Simulation summary

[MS0] C4H9As7 in P21/m: computed electronic band gap = 0.00 eV
[HSEsol] Pd2AlPb3 in Fmm2, on the lattice of Pd2InPb3: computed electronic band gap = 0.00 eV
[HISS] tetragonal B2Fe2Pt in P4/mbm, on the lattice of Fe2NiB2: total magnetic moment per atom = 1.07 μ_B/atom
[vdW-DF] hexagonal Ga3Mg3Ni2Pd in P-6, +2% uniaxial strain along [11-20], other dimensions held: density of electronic states g(E) within roughly 0.2 eV on either side of the Fermi level = 0.440 states/eV per atom